First-principles data

compound & space group & system & theory & mean distance from P to its 6 nearest neighbours [Å] \\
\hline
LaSc$_3$As$_2$P$_2$ & Cmmm & 1/1 SL & DFT-r2SCAN & 2.804 \\